Simulation summary

1. ZnAl2S4 (I-42m): DFT-r2SCAN B_0 53 GPa
2. Mg4Ni (Ibam): DFT-r2SCAN Mg–Ni nearest-neighbor distance 2.57 Å